First-principles data

| compound | symmetry | method | remark | birefringence (n_e − n_o) |
|---|---|---|---|---|
| Ba2MgS2Cl2 | I4/mmm | PBEsol | doubtful: two programs disagree under PBEsol | -0.066 |